{"formula": "hexagonal La2O3", "sg": "P-3m1", "case": "F on O's site next to Zr on La's site, charge +1, spin 1/2, on the O site with 6 La at a mean 2.73 Å, about C1 symmetry, nucleus: Zr with 5 O at 2.06 to 2.16 Å, part of the defect and with the most spin", "xc": "DD-PBE0 on HSE06 geometries", "remark": "hardly checked against measurements for such a metal; much of the isotropic part may be the PAW potential's error; the isotropic part is numerically unsure by about 3 MHz; the orbital term is left out, and may be large; the isotropic part lacks core polarization", "⁹¹Zr Fermi contact term A_iso [MHz]": -50.8}
{"formula": "reaction Al(CH3CH(CH2)CH3)3* → Al(CH3CH(CH2)CH3)2* + CH3CH(CH2)CH3* on Al/Sc-terminated Al3Sc(111) precovered with 2.0 (MeCp) per nm²", "case": "surface cell area 2.03 nm²", "xc": "rev-vdW-DF2", "remark": "this method missed its lab check on clean surfaces' barriers; the surface itself rearranges; it binds differently on the clean surface", "change in apparent activation energy relative to the clean surface, both measured from the gas phase [eV]": 0.37}
{"formula": "one C atom on suspended 1H-WSe₂ monolayer with a closest-spaced top–bottom pair of Se vacancies", "xc": "HSE06-D3(BJ) on r2SCAN+rVV10 geometries", "remark": "r2SCAN+rVV10 missed the one such barrier measured; bonds of the sheet break open; partly strain, at r2SCAN+rVV10's lattice constant", "transition-state energy ETS for penetration (isolated-atom reference) [eV]": -8.25}
{"formula": "oxygen interstitial defect in amorphous In-Ga-Zn oxide of metal composition In:Ga:Zn = 1:3:6", "case": "at a site where it sits at charge 0 as a peroxide ion, one O bonded to Zn at 1.92, 1.95 and 2.24 Å, the other O to Zn at 1.98 and 2.10 Å, EF at the CBM, referenced to ½O₂", "xc": "DFT (r2SCAN)", "remark": "a learned potential made the glass; not checked against measurements, and a related check on crystals missed; one site in one model; includes a lasting rearrangement of the glass", "formation energy at charge -2 [eV]": -1.46}